DFT results

According to r2SCAN, the FeSi-type PdGa (001) surface (d_slab = 12.2 Å) has a D(E) averaged from about 0.2 eV below to about 0.2 eV above E_F of 0.268 states/eV per atom. According to HSE06, the (110) surface of Mg3IrCu in Cmcm (8.6 Å film) (remark: doubtful) has a D(E) averaged from about 0.2 eV below to about 0.2 eV above E_F of 0.309 states/eV per atom.